low-density amorphous InGaZnO4 (4.75 g/cm³), Ga atom (bonded to 4 O; 3.70 Å from the defect) at an O vacancy (charge 0; the missing O was bonded to 2 In, 1 Ga and 1 Zn; nearest metals Ga at 2.0 Å, Zn at 2.5 Å, In at 2.6 Å, In at 2.9 Å and Zn at 3.3 Å) by r2SCAN (remark: such values missed their lab check; a learned potential made the glass) -> ⁷¹Ga NMR quadrupolar coupling parameter C_Q 20.4 MHz, EFG tensor asymmetry 0.43
amorphous indium gallium zinc oxide with an atomic ratio of In:Ga:Zn = 1:2:1, Ga atom (bonded to 5 O; 3.30 Å from the defect) at interstitial H (charge -1; as H on metal; nearest metals Zn at 1.6 Å, In at 2.2 Å, Ga at 2.2 Å, Ga at 3.3 Å and Zn at 3.6 Å) by r2SCAN (remark: such values missed their lab check; a learned potential made the glass; usually not the lowest form at this charge; includes a lasting rearrangement of the glass) -> ⁷¹Ga NMR quadrupolar coupling parameter C_Q -14.0 MHz, EFG tensor asymmetry 0.50
a-Ga2O3, Ga atom (bonded to 5 O at 1.84 to 2.01 Å), defect-free, quenched sample 4 by r2SCAN (remark: such values missed their lab check; a learned potential made the glass) -> ⁷¹Ga NMR quadrupolar coupling parameter C_Q -10.5 MHz, EFG tensor asymmetry 0.62
amorphous indium gallium zinc oxide with an atomic ratio of In:Ga:Zn = 1:3:2, Ga atom (bonded to 4 O at 1.82 to 1.89 Å) (the highest in coupling of 3 such), defect-free, quenched sample 1 by LAK on r2SCAN geometries (remark: such values missed their lab check; a learned potential made the glass) -> ⁷¹Ga NMR quadrupolar coupling parameter C_Q 22.3 MHz